First-principles data

Zn2In4Se7S (R3m, No. 160) by G0W0 with spin-orbit coupling → computed band-gap energy 1.3 eV
IrS2 (Pnma, No. 62) by HSE06 → computed band-gap energy 1.1 eV [measured: optical gap = 0.9 eV (orthorhombic, polycrystal, p-type)]
CuMg2P2N5 (Cmc21) by r²SCAN → computed band-gap energy 3.2 eV
AcVO4 (Pna21, No. 33) by HSE06 → computed band-gap energy 5.5 eV
LiAg3Ta4O12 (Pm, No. 6) by r²SCAN → computed band-gap energy 2.4 eV
BaWO4 (P21/c) by HSE06 → computed band-gap energy 5.3 eV
GaTeBr (Pnnm), start: r²SCAN by GW (G₀W₀@r²SCAN) → computed band-gap energy 3.4 eV
Ba2Si2Se (C2/c, No. 15) by r²SCAN → computed band-gap energy 1.2 eV
LuZn8Co15S32 (R3m, No. 160) by HSE06 → computed band-gap energy 1.6 eV
Mo3Ru2Ir2Zn3 (C2/m, No. 12) by r²SCAN → computed band-gap energy 0.0 eV
HfRu3Al2 (P-3m1) by r²SCAN → computed band-gap energy 0.0 eV
ScOI (P63/m, No. 176) by HSE06 → computed band-gap energy 3.5 eV
Cu2ZnSnSeS3 (P1, No. 1) by an optimally tuned hybrid with spin-orbit coupling → computed band-gap energy 1.3 eV
CaCd2ZnTe4 (I-4, No. 82) by HSE06+D3 → computed band-gap energy 2.2 eV
MgPd2Zn2 (P-3m1) by HSE06 → computed band-gap energy 0.0 eV
CuHgBeInTe4 (I-4, No. 82) by HSE06 → computed band-gap energy 1.4 eV
Ti10Sn2C9 (R-3m) by r²SCAN → computed band-gap energy 0.0 eV
Au13Ga2 (P31m, No. 157) by r²SCAN → computed band-gap energy 0.0 eV
HgTa2S4 (P1, No. 1) by HSE06 → computed band-gap energy 0.0 eV
WSi2N4 (R3m, No. 160) by r²SCAN+rVV10 → computed band-gap energy 2.5 eV
CdSnSe2 (Pnma, No. 62) by DD-r²SCANH with spin-orbit coupling → computed band-gap energy 2.3 eV
Ca3Y2SiS4 (C2/m, No. 12) by HSE06 → computed band-gap energy 0.7 eV
Se8S (C2, No. 5), start: r²SCAN by GW (G₀W₀@r²SCAN) → computed band-gap energy 1.8 eV
CsK7Si8 (P4122, No. 91) by HSE06 → computed band-gap energy 1.8 eV
Li3CdAsSe (R-3m) by r²SCAN+rVV10 → computed band-gap energy 1.5 eV
GeSi5C6 (P-4m2, No. 115) by HSE06 → computed band-gap energy 2.2 eV
Rb2BaCa2ThO6 (C2/m, No. 12) by HSEsol → computed band-gap energy 4.4 eV
Li2Ca2SbAs (Pmc21, No. 26) by HSE06 → computed band-gap energy 1.6 eV
GaAl2CrVSiO12 (P-1, No. 2) by HSE06 → computed band-gap energy 2.6 eV
Tl2Ga2Se3S (C2/c, No. 15) by DD-r²SCANH with spin-orbit coupling → computed band-gap energy 2.2 eV
weberite-type La3NbO7 (Pnma, No. 62) by HSE06 → computed band-gap energy 4.6 eV [measured: La3NbO7 (phase not stated): band gap = 3.9 eV (powder)]
FeB (P-6m2) by r²SCAN → computed band-gap energy 0.0 eV [measured: FeB (Pnma): band gap = 0 eV (a metal, no gap)]